| compound | functional | remark | log10 of the upper limit to the high-pressure-limit rate constant (s⁻¹) at 200 °C | log10 of the upper limit to the high-pressure-limit rate constant (s⁻¹) at 300 °C | log10 of the upper limit to the high-pressure-limit rate constant (s⁻¹) at 400 °C |
|---|---|---|---|---|---|
| gas-phase reaction MnCp(CO)2(OH2) → MnCp(CO)(OH2) + CO | a collision-limit estimate on PBE0-D3(BJ) | not checked against measurements; a ground state's spin is unsure | 7.1 | 9.5 | 11.3 |
| gas-phase reaction ScCp2(NEtMe) → ScCp2 + NEtMe | a collision-limit estimate on CCSD(T)//PBE0-D3(BJ) | not checked against measurements | -15.8 | -9.5 | -5.0 |
| the gas-phase reaction SnH3(NHMe) → SnH3 + NHMe | a collision-limit estimate on PBE0-D3(BJ) | not checked against measurements | -10.9 | -5.9 | -2.4 |
| gas-phase reaction Zr(NMe2)3 → Zr(NMe2)2 + NMe2 | a collision-limit estimate on ωB97M-V//PBE0-D3(BJ) | not checked against measurements; spin-contaminated; a ground state's spin is unsure | -22.2 | -15.0 | -9.9 |